Computed values

## R3̄m PtCoO₂(011̄2) on top of Pm3̄m barium zirconate (110)
r2SCAN+rVV10 results
remark: this method failed a lab check: work of separation
interface separation energy: 1.71 J/m2

## Im3̄m vanadium(110) on top of P6₃/mmc palladium monotelluride (101̄0)
r2SCAN+rVV10 results
interface separation energy: 3.01 J/m2
minimum atom–atom distance between film and substrate: 2.63 Å
contact potential difference V_CPD: 0.168 eV

## Amm2 barium titanate (100) on top of P3₁21 tellurium(101̄0)
r2SCAN+rVV10 results
interface separation energy: 0.449 J/m2
minimum atom–atom distance between film and substrate: 2.54 Å
potential step due to the interface dipole: 0.311 eV

## Im-3m Mo(110) on I-42d CuGaSe2(110), fit 2
r2SCAN+rVV10 results
remark: this method failed a lab check: work of separation
interface separation energy: 2.44 J/m2